{"compound": "Pb3SrNaB3N6", "space_group": "R-3m, No. 166", "method": "mTASK", "harmonic mean of the directional hole effective masses [m_e]": 0.431}